Calculated properties

Compound  Symmetry  Functional  Average volume per atom [Å³ per atom]
Pb2HgO2Cl2  C2/m  DFT (PBEsol)  21.6
intermetallic TiCu3Al2  P63/mmc  r2SCAN meta-GGA  13.5
cesium strontium tin selenide (Cs2SrSn2Se4)  C2/m  DFT (PBEsol)  33.9
AgGa2AsSe2  I-4m2  r²SCAN+D4  23.9